DFT results

the reaction cyclo[C(O)CCH2CHCHCCHCH]* → cyclo[C(O)CCHCHCHCCHCH]* + H* on Rh(100) by r2SCAN+rVV10//rev-vdW-DF2 (remark: the same calculation in rev-vdW-DF2 missed its lab check) → activation barrier from the adsorbed reactant 0.81 eV
reaction Ru(EtCp)(dmpd)* → Ru(CH3C(CH)CHC(CH2)CH3)(EtCp)* + H* on Ru(10-15) precovered with 5.9 NH per nm², 1.69 nm² cell, dmpd: 2,4-dimethylpentadienyl by rev-vdW-DF2 (remark: this method missed its lab check on clean surfaces' barriers; the layer rearranges into a higher form than its reference, and a lower one may exist; the search may have missed a lower arrangement of the layer) → activation barrier from the adsorbed reactant 0.18 eV, energy of the transition state relative to the gas-phase reactant -1.86 eV, energy of the transition state less that on the clean surface, both relative to the gas 1.94 eV
dissociation of adsorbed CH3CH2I into adsorbed CH3CHI and H on F-precovered Ir(111) (11.6 F atoms per nm²), in-plane cell area 1.03 nm² by RPBE//rev-vdW-DF2 → activation barrier from the adsorbed reactant 1.27 eV, reverse activation barrier from the separately adsorbed products 0.64 eV, energy of the transition state less that on the clean surface, both relative to the gas -0.69 eV